| formula | symmetry | system | method | remark | result | experiment |
|---|---|---|---|---|---|---|
| lead titanium manganese oxide Pb₂TiMnO₆ | P4/mmm, No. 123 | under biaxial strain of -2% in the (001) plane | PBE | - | ε_⊥ (normal to the (001) plane) 1.806 % | - |
| InAlAsP | Pmm2 | -1% uniaxial strain along [100] | PBEsol | - | strain energy per atom 0.729 meV atom⁻¹; longitudinal stress in uniaxial tension (+) or compression (−) -0.969 GPa | - |
| Ba₂SbVO₆ | I4/mmm, No. 139 | - | PBE+U | - | average volume per atom 13.8 A^3/atom | - |
| VSiC₂ | P6₃mc, No. 186 | - | LAK | - | density of states N(E) averaged over approximately E_F ± 0.2 eV 0.439 states/eV per atom | - |
| Sc3AlN4 | R-3m | - | PBEsol | - | E_form -1.84 eV atom⁻¹ | - |
| SnMgO2 | P4/nmm | - | LDA | doubtful | electron effective mass m* 0.37 m_e | - |
| zinc-blende CdS | F-43m | -1.5% biaxial strain in the (001) plane, other dimensions held | r2SCAN+D3(BJ) | - | calculated band gap E_g 1.60 eV | unstrained CdS (sphalerite, F-43m): band gap = 2.4 eV |
| hafnium tungsten titanium oxide HfWTi₂O₈ | Pm, No. 6 | - | r2SCAN+rVV10 | doubtful: it includes the strain energy of another functional's geometry | E_form -3.13 eV atom⁻¹ | - |
| Ru-Co-Ir compound RuCoIr | P3m1, No. 156 | - | MACE-MPA-0 (machine-learned potential) | not the ground state; without LO-TO splitting | highest optical phonon frequency at Γ 217 cm^-1 | - |
| lanthanum iridium phosphide LaIrP | I4₁md, No. 109 | under biaxial strain of -2.25% in the (110) plane | r2SCAN | - | average volume per atom 20.2 A^3/atom | - |
| Ga₃NPAs | Imm2, No. 44 | - | PBEsol+D3(BJ) | without LO-TO splitting | highest optical phonon frequency at Γ 465 cm^-1 | - |
| Co-Cu compound CoCu | C2/m, No. 12 | ordered, space group R3̄m | EAM (force field) | - | average volume per atom 11.4 A^3/atom | - |
| ZnSiO₃ | Imm2, No. 44 | under biaxial strain of -2.4% in the (100) plane | PBEsol | - | lattice constant a 2.789 Å; b-axis lattice constant 10.60 Å; lattice constant c 5.727 Å; density ρ 5.550 g/cc; mean distance to the closest neighbouring atom 1.801 Å; distance from oxygen to the closest atom in its first coordination shell 1.728 Å | unstrained ZnSiO3 (amorphous): density = 3.86 g/cm³ (glass) |
| TaMoSb2Cl2 | P-6m2 | - | LDA | - | density of states N(E) averaged over approximately E_F ± 0.2 eV 0.573 states/eV per atom | - |
| Fe-Co-Ni compound Fe₃CoNi₂ | C2/m, No. 12 | under biaxial strain of +2% in the (001) plane | SevenNet-0 (machine-learned potential) | - | strain energy per atom 4.670 meV atom⁻¹; half-trace of the in-plane stress tensor (compression negative) 3.215 GPa | - |
| Y2Mn2O3S3 | P-4m2 | - | PBE | - | magnetic moment 0.73 Bohr magnetons per atom | - |
| Ca-Sn-Pb compound CaSnPb₂ | P4/mmm, No. 123 | - | LDA | - | density of states N(E) averaged over approximately E_F ± 0.2 eV 0.376 states/eV per atom | - |
| L12 MnPt₃ | - | - | AM05 | - | density of states N(E) averaged over approximately E_F ± 0.2 eV 0.813 states/eV per atom; electron spin polarization in an energy window around E_F 29.57 %; isotropic shear modulus μ (Hill approximation) 111.2 GPa; E_VRH 291.4 GPa; c11 359.9 GPa; c12 203.0 GPa | - |
| Ti-Ta-Ru-Pt compound TiTaRuPt | Pmmm, No. 47 | - | RPBE | - | average volume per atom 16.1 A^3/atom | - |
| lithium cobalt nickel oxide Li₂CoNiO₄ | I4̄m2, No. 119 | - | PBE | doubtful: it includes the strain energy of another functional's geometry | E_form -1.28 eV atom⁻¹ | - |
| Ge₃Zn₅O₈ | Pm, No. 6 | - | PBE | - | E_form -1.21 eV atom⁻¹ | - |
| Mo₃Si₃C₅ | Cm, No. 8 | lattice fixed to that of Nb₃Si₃C₅ | PBEsol | - | density of states N(E) averaged over approximately E_F ± 0.4 eV 0.360 states/eV per atom | - |
| MoTi₃Si₂Ge₂ | Pmm2, No. 25 | - | PET-OMAD-S (machine-learned potential) | - | lowest zone-center optical phonon frequency (negative if imaginary) 104.6 cm^-1 | - |
| Mn2OSe | R-3m | - | PBEsol | - | density of states N(E) averaged over approximately E_F ± 0.2 eV 0.454 states/eV per atom; mean magnitude of the group velocity on the Fermi surface 3.660 10⁵ m/s; electron spin polarization in an energy window around E_F 3.25 %; max. atomic spin moment m_s 3.766 μ_B | - |